Simulation summary

Crystal; Space group; Case; Functional; Result
intermetallic TiTaMoCo₉; P4mm, No. 99; -; EAM (force field); elastic stiffness coefficient c44 102.0 GPa
barium strontium niobium oxide (Ba₃SrNb₂O₉); P3̄m1, No. 164; -; DFT (PBE); conduction-band effective mass 0.90 m_e
calcium iridium oxide (Ca₂Ir₂O₅); Pbam, No. 55; -; r2SCAN meta-GGA; volume per atom 12 Å³/atom
scandium indium aluminum nitride (Sc₄In₂AlN₇); R3m, No. 160; uniaxial strain ε = +0.75% along [0001]; DFT (PBE); volume per atom 12 Å³/atom